Computed values

Task: estimate the DD-PBE0 result for interstitial H in amorphous InGaZnO4 (168-atom sample no. 2) (remark: a learned potential made the glass; the activation energy is too high, to judge by measurements).
Answer: long-range diffusion barrier relative to the most stable site, q = +1 1.18 eV